Computed values

## CrPd<sub>4</sub> (110) (space group I4/m, #87), 8.6-Å-thick slab
r2SCAN results
remark: not the ground state
mean distance to the nearest neighbour: 2.670 Å
distance between the film's outermost nuclei: 7.546 Å
shortest distance between two atoms: 2.646 Å

## Cu3Sn (space group I4/mmm), neutral Sn vacancy, 32-atom cell, Sn-rich
HSE06 results
remark: doubtful: it includes the strain energy of another functional's geometry
defect formation energy: 0.83 eV